First-principles data

compound	space group	functional	result
Ba<sub>6</sub>As<sub>2</sub>PTe	P2<sub>1</sub>/c	r2SCAN+rVV10	main component V<sub>zz</sub> of the EFG tensor at As -4.84 ×10²¹ V/m²; asymmetry parameter of the electric field gradient at As 0.96; As quadrupolar coupling constant C<sub>Q</sub> (absolute value) 36.4 MHz; highest ν<sub>NQR</sub>(As) 20.8 MHz; main component V<sub>zz</sub> of the EFG tensor at P 2.40 ×10²¹ V/m²; asymmetry parameter of the electric field gradient at P 0.38
La<sub>2</sub>Pd<sub>3</sub>Zn<sub>6</sub>	P-62m	r2SCAN meta-GGA	main component V<sub>zz</sub> of the EFG tensor at La 2.49 ×10²¹ V/m²; asymmetry parameter of the electric field gradient at La 0.00; La quadrupolar coupling constant C<sub>Q</sub> (absolute value) 12.4 MHz; highest ν<sub>NQR</sub>(La) 2.66 MHz; main component V<sub>zz</sub> of the EFG tensor at Pd -10.2 ×10²¹ V/m²; asymmetry parameter of the electric field gradient at Pd 0.72
RbPaNb<sub>2</sub>O<sub>8</sub>	P-3m1	r2SCAN meta-GGA	main component V<sub>zz</sub> of the EFG tensor at Nb -1.00 ×10²¹ V/m²; asymmetry parameter of the electric field gradient at Nb 0.00; Nb quadrupolar coupling constant C<sub>Q</sub> (absolute value) 7.76 MHz; highest ν<sub>NQR</sub>(Nb) 1.29 MHz
Na<sub>3</sub>Cr<sub>3</sub>GeO<sub>8</sub>	R-3m	r2SCAN+U	main component V<sub>zz</sub> of the EFG tensor at Na -1.34 ×10²¹ V/m²; asymmetry parameter of the electric field gradient at Na 0.38; Na quadrupolar coupling constant C<sub>Q</sub> (absolute value) 3.38 MHz; highest ν<sub>NQR</sub>(Na) 1.73 MHz; main component V<sub>zz</sub> of the EFG tensor at Cr 1.73 ×10²¹ V/m²; asymmetry parameter of the electric field gradient at Cr 0.55
CsRbAuH3	P63/mmc	r2SCAN meta-GGA	main component V<sub>zz</sub> of the EFG tensor at Cs 8.09 ×10²¹ V/m²; asymmetry parameter of the electric field gradient at Cs 0.00; Cs quadrupolar coupling constant C<sub>Q</sub> (absolute value) 0.671 MHz; highest ν<sub>NQR</sub>(Cs) 0.144 MHz; main component V<sub>zz</sub> of the EFG tensor at Rb 1.30 ×10²¹ V/m²; asymmetry parameter of the electric field gradient at Rb 0.00
LaRh2Pd3	Cmmm	r2SCAN meta-GGA	main component V<sub>zz</sub> of the EFG tensor at La 9.02 ×10²¹ V/m²; asymmetry parameter of the electric field gradient at La 0.21; La quadrupolar coupling constant C<sub>Q</sub> (absolute value) 44.9 MHz; highest ν<sub>NQR</sub>(La) 9.59 MHz; main component V<sub>zz</sub> of the EFG tensor at Rh -2.50 ×10²¹ V/m²; asymmetry parameter of the electric field gradient at Rh 0.82
CsNpO<sub>4</sub>	P2<sub>1</sub>/c	r2SCAN meta-GGA	main component V<sub>zz</sub> of the EFG tensor at Cs -5.88 ×10²¹ V/m²; asymmetry parameter of the electric field gradient at Cs 0.86; Cs quadrupolar coupling constant C<sub>Q</sub> (absolute value) 0.488 MHz; highest ν<sub>NQR</sub>(Cs) 0.096 MHz
Ba<sub>4</sub>In<sub>3</sub>Si	Pmm2	r2SCAN meta-GGA	main component V<sub>zz</sub> of the EFG tensor at Si 3.04 ×10²¹ V/m²; asymmetry parameter of the electric field gradient at Si 0.95